Simulation summary

Formula	Symmetry	System	Method	Result
β-Si3N4	-	Al_i defect, net charge +3 e	PBEsol	distance from Al to N (the 6 nearest N) 2.27 Å; stretching force constant between Al and N (the 6 nearest N) -1.6 eV/Å²
wurtzite GaN	P6_3mc, #186	Al_Ga defect, zero net charge	r²SCAN	distance from Al to N (the 3 nearest N) 1.90 Å; stretching force constant between Al and N (the 3 nearest N) 8.8 eV/Å²; distance from Al to N (the 4th nearest N) 1.90 Å; stretching force constant between Al and N (the 4th nearest N) 8.3 eV/Å²